crystal, symmetry, system, theory, remark, E_surf [J/m^2]
LiGeTe2(101), "P2/m, monoclinic", -, r2SCAN+rVV10, -, 0.41
Cu6WO6F6(3-1-21), "R-3, rhombohedral", -, r2SCAN, perhaps lowered by a distortion, 0.44
Tl2O(01-13), "P-3m1, trigonal", -, r2SCAN+rVV10, -, 0.30
AgSbTe(011), "P-1, triclinic", -, r2SCAN+rVV10, -, 0.36
Rh2VIn, Fm-3m, (110) surface, r2SCAN, -, 1.48
La4SbO4I(101), "C2/m, monoclinic", -, r2SCAN, -, 0.66
BaLa2Se4(100), "I-42d, tetragonal", -, r2SCAN, may be polar, 0.78
InMo3F12, R-3, (10-14) surface, r2SCAN, -, 0.80
Mg2NbN3(203), "Cmcm, orthorhombic", -, r2SCAN, may be polar, 1.68
Zn4SnGe4As6Te(111), "F-43m, cubic", -, r2SCAN, -, 0.60
TcMn2Os, P4/mmm, (311) surface, r2SCAN, -, 2.69
BaCO3, P-62m, (0001) surface, r2SCAN, perhaps lowered by a distortion, 0.23